BaSrCuTe3 (Cmcm) by r2SCAN+rVV10 → perceptual lightness L* 48, a* -4, CIELAB yellow-blue coordinate b* -12, chroma C* 13
Sc2Ni2Ag (P4/mbm) by r2SCAN → perceptual lightness L* 79, a* -1, CIELAB yellow-blue coordinate b* 3, chroma C* 3
Y3Pd4Sn4 (Immm) by r2SCAN → perceptual lightness L* 74, a* 3, CIELAB yellow-blue coordinate b* -2, chroma C* 4
Pt5As2 (C2/c) by r2SCAN → perceptual lightness L* 79, a* -1, CIELAB yellow-blue coordinate b* 3, chroma C* 3
LaCrGe3 (P63/mmc) by r2SCAN → perceptual lightness L* 79, a* -2, CIELAB yellow-blue coordinate b* 2, chroma C* 3
CaMgCuGe2 (I-4m2) by r2SCAN → perceptual lightness L* 73, a* -1, CIELAB yellow-blue coordinate b* -3, chroma C* 3
Pd6Au5Sn (Immm) by r2SCAN → perceptual lightness L* 82, a* 0.00, CIELAB yellow-blue coordinate b* 6, chroma C* 6
Mn2Co2IrPtGa2 (P-4m2) by r2SCAN → perceptual lightness L* 74, a* -4, CIELAB yellow-blue coordinate b* -2, chroma C* 4